Calculated properties

| compound | case | method | remark | transition level above valence band of orthorhombic HfO2 (+2/0) [eV] |
|---|---|---|---|---|
| missing oxygen atom near the interface of o-HfO2(100) on a-SiO2 | 0.3 Å into the orthorhombic HfO2 from interface 2, at a site bonded to 2 Hf + 1 Si | DFT-r2SCAN | one site in one model; the defect moves or rebonds away from this site; not converged with the cell's size; the same calculation in HSE06 missed its lab check | 3.00 |